Simulation summary

| Crystal | Space group | Functional | Cohesive energy [eV/atom] |
|---|---|---|---|
| trigonal Ba2H6Mg | P-3m1 | AFQMC | 2.729 |
| monoclinic O2SSeTe2 | Pm | AFQMC | 3.082 |